DFT results

When an O atom (bonded to 2 In and 2 Zn; 3.67 Å from the defect) at an O vacancy (charge +2; the missing O was bonded to 1 In and 3 Zn; nearest metals In at 1.9 Å, Zn at 2.2 Å, Zn at 2.6 Å, Zn at 3.0 Å and Zn at 3.3 Å) in amorphous In-Zn oxide (In:Zn = 1:1) is calculated with LAK on r2SCAN geometries (remark: such values missed their lab check; a learned potential made the glass; includes a lasting rearrangement of the glass), the ¹⁷O quadrupolar coupling constant C_Q is -3.51 MHz.